MnCo2 intermetallic (space group P-3m1, no. 164), (0001) slab, 11.9-Å-thick slab by DFT-PBEsol (remark: doubtful) -> density of states at the Fermi level 1.625 states/eV per atom
gamma-TiCu (space group P4/nmm), (100) surface, 6.2 Å film by DFT-PBE -> density of states at the Fermi level 1.043 states/eV per atom